{"formula": "SnRuSbO6", "sg": "P42nm", "xc": "DFT-HSE06", "sizes of the largest moments within atomic spheres (Ru) [μB]": 0.66}
{"formula": "Sr2RhO3", "sg": "Immm", "xc": "DFT-HSE06", "sizes of the largest moments within atomic spheres (Rh) [μB]": 0.54, "sizes of the largest moments within atomic spheres (O) [μB]": 0.24}
{"formula": "Mn3SBr7", "sg": "P3", "xc": "DFT-HSE06", "sizes of the largest moments within atomic spheres (Mn) [μB]": 3.98, "sizes of the largest moments within atomic spheres (S) [μB]": 0.41}
{"formula": "CsYbS2", "sg": "P63/mmc", "xc": "DFT-HSE06", "sizes of the largest moments within atomic spheres (Yb) [μB]": 0.97}
{"formula": "Ho2NiB4O10", "sg": "P21/c", "xc": "DFT-HSE06", "remark": "4f moments left out", "sizes of the largest moments within atomic spheres (Ni) [μB]": 1.69}
{"formula": "NbVF6", "sg": "P-1", "xc": "DFT-HSE06", "sizes of the largest moments within atomic spheres (V) [μB]": 2.24, "sizes of the largest moments within atomic spheres (Nb) [μB]": 0.54}
{"formula": "CsTl2FeCl5", "sg": "I4/mcm", "xc": "DFT-HSE06", "sizes of the largest moments within atomic spheres (Fe) [μB]": 3.49}
{"formula": "K2Mn(SO4)2·2H2O", "sg": "P-1", "xc": "DFT-HSE06", "sizes of the largest moments within atomic spheres (Mn) [μB]": 4.30}
{"formula": "Rb2CrU3O12", "sg": "R-3m", "xc": "DFT-HSE06", "sizes of the largest moments within atomic spheres (Cr) [μB]": 1.68}
{"formula": "KSrCeCl6", "sg": "P-31c", "xc": "DFT-HSE06", "sizes of the largest moments within atomic spheres (Ce) [μB]": 0.98}
{"formula": "CsCdRuCl6", "sg": "C2", "xc": "DFT-HSE06", "sizes of the largest moments within atomic spheres (Ru) [μB]": 0.76}
{"formula": "Tl2BiW3O12", "sg": "R-3m", "xc": "DFT-HSE06", "sizes of the largest moments within atomic spheres (Bi) [μB]": 0.13, "sizes of the largest moments within atomic spheres (O) [μB]": 0.11}
{"formula": "Ag2HgF5", "sg": "C2/c", "xc": "DFT-HSE06", "sizes of the largest moments within atomic spheres (Ag) [μB]": 0.32, "sizes of the largest moments within atomic spheres (F) [μB]": 0.12}
{"formula": "Ni4Mo4O17(O2)", "sg": "P1", "xc": "DFT-HSE06", "sizes of the largest moments within atomic spheres (Ni) [μB]": 1.89, "sizes of the largest moments within atomic spheres (O) [μB]": 1.39}
{"formula": "Ca3Mn2O8", "sg": "R-3m", "xc": "DFT-HSE06", "sizes of the largest moments within atomic spheres (Mn) [μB]": 1.53}
{"formula": "(NH4)2Cu2P6O18·8H2O", "sg": "P-1", "xc": "DFT-HSE06", "sizes of the largest moments within atomic spheres (Cu) [μB]": 0.81}
{"formula": "VHBrCl6", "sg": "P1", "xc": "DFT-HSE06", "sizes of the largest moments within atomic spheres (V) [μB]": 0.88}
{"formula": "Ag6NiF12", "sg": "R-3", "xc": "DFT-HSE06", "sizes of the largest moments within atomic spheres (Ni) [μB]": 1.67, "sizes of the largest moments within atomic spheres (Ag) [μB]": 0.42, "sizes of the largest moments within atomic spheres (F) [μB]": 0.15}
{"formula": "Cd2FeSbO6", "sg": "R3", "xc": "DFT-HSE06", "sizes of the largest moments within atomic spheres (Fe) [μB]": 4.03, "sizes of the largest moments within atomic spheres (O) [μB]": 0.11}
{"formula": "Li4CrW3O12", "sg": "P1", "xc": "DFT-HSE06", "sizes of the largest moments within atomic spheres (Cr) [μB]": 2.42, "sizes of the largest moments within atomic spheres (W) [μB]": 0.35}
{"formula": "Na2PbCoO4", "sg": "I-4", "xc": "DFT-HSE06", "sizes of the largest moments within atomic spheres (Co) [μB]": 2.50}
{"formula": "CuSn(SO4)2", "sg": "P-1", "xc": "DFT-HSE06", "sizes of the largest moments within atomic spheres (Cu) [μB]": 0.81}
{"formula": "LiTiP2O7", "sg": "P21", "xc": "DFT-HSE06", "sizes of the largest moments within atomic spheres (Ti) [μB]": 0.71}
{"formula": "Sr4NiSb3O12", "sg": "Im-3m", "xc": "DFT-HSE06", "sizes of the largest moments within atomic spheres (Ni) [μB]": 1.71}
{"formula": "AgCuIrO4", "sg": "Imma", "xc": "DFT-HSE06", "sizes of the largest moments within atomic spheres (Ir) [μB]": 0.83, "sizes of the largest moments within atomic spheres (Cu) [μB]": 0.66, "sizes of the largest moments within atomic spheres (O) [μB]": 0.17}
{"formula": "rhombohedral Li3Fe2(PO4)3", "xc": "DFT-HSE06", "sizes of the largest moments within atomic spheres (Fe) [μB]": 4.11}
{"formula": "C6H4CuN2O10", "sg": "C2/c", "xc": "DFT-HSE06", "sizes of the largest moments within atomic spheres (Cu) [μB]": 0.80}
{"formula": "RbLiCuF6", "sg": "Imma", "xc": "DFT-HSE06", "sizes of the largest moments within atomic spheres (Cu) [μB]": 0.80}
{"formula": "Ba2CrO4", "sg": "P21/m", "xc": "DFT-HSE06", "sizes of the largest moments within atomic spheres (Cr) [μB]": 1.51}
{"formula": "Ba2MnF6", "sg": "P-3m1", "xc": "DFT-HSE06", "sizes of the largest moments within atomic spheres (Mn) [μB]": 4.25}
{"formula": "MgMnV4O12", "sg": "P1", "xc": "DFT-HSE06", "sizes of the largest moments within atomic spheres (Mn) [μB]": 3.36, "sizes of the largest moments within atomic spheres (V) [μB]": 0.70}
{"formula": "NH4WCl6", "sg": "C2/c", "xc": "DFT-HSE06", "sizes of the largest moments within atomic spheres (W) [μB]": 0.60}